We ran rev-vdW-DF2 on Al2CdSeTe3 (space group P1) (remark: doubtful: it includes the strain energy of another functional's geometry) and found that its ΔH_f is -0.53 eV/atom.
When TiNbN2 (space group Pmma) is calculated with PET-OMat-S (machine-learned potential), the ΔH_f is -1.37 eV/atom.
We ran PBEsol on HfMg4SiO8 (space group F-43m) and found that its ΔH_f is -2.90 eV/atom.
When CuPbSeTe (space group Amm2) is calculated with HSE06 (remark: doubtful: it includes the strain energy of another functional's geometry), the ΔH_f is -0.18 eV/atom.